Simulation summary

r²SCAN+rVV10 predicts that MgRuO4 (P2/c) has a DOS within ~0.4 eV of E_F of 0.606 states/eV per atom.